First-principles data

At the DFT (PBEsol) level, RuFe$_2$Pd (#123) (remark: not the ground state) shows a frequency of the lowest Γ-point optical mode (negative values denote imaginary frequencies) of 127.6 1/cm.